W on Ga's site with added H near the interface of amorphous SiO2 on amorphous InGaZnO4 (model 2), 1.8 Å into the amorphous InGaZnO4 from interface 1; r²SCAN (remark: one site in one model; the passivant doesn't stay bonded at the defect; this method missed its lab check); O-H bond length (charge state +4): 1.001 Å; harmonic O-H stretch wavenumber (charge state +4): 3019 cm-1; anharmonic O-H stretch wavenumber (charge state +4): 2629 cm-1; harmonic O-D stretch wavenumber (charge state +4): 2197 cm-1; anharmonic O-D stretch wavenumber (charge state +4): 1995 cm-1
regular Si-Si bond with added H and OH near the interface of SiO2 on Si(001), 0.2 Å deep in a-SiO2, measured from interface 2; r²SCAN (remark: one site in one model; its depth differs with its charge; this method missed its lab check); O-H bond length (charge state 0): 0.960 Å; harmonic O-H stretch wavenumber (charge state 0): 3841 cm-1; anharmonic O-H stretch wavenumber (charge state 0): 3674 cm-1; harmonic O-D stretch wavenumber (charge state 0): 2796 cm-1; anharmonic O-D stretch wavenumber (charge state 0): 2707 cm-1